Q: What does r2SCAN+rVV10 give for rhombohedral GaVF6 (R-3)?
A: The E_f is -3.12 eV per atom.